With optB88-vdW//rev-vdW-DF2, we obtain for CH₃C(CH₃)CH₃* → CH₃C(CH₂)CH₃* + H* on Si-terminated tetragonal WSi₂(112) with 14.5 preadsorbed Si atoms/nm² (1.24 nm² cell) (remark: the same calculation in rev-vdW-DF2 missed its lab check on clean surfaces' barriers; the surface itself rearranges; the layer rearranges into a lower form than its reference; an adsorbed state may be short-lived; the search may have missed a lower arrangement of the layer) a forward activation barrier from the adsorbed reactant of 1.72 eV.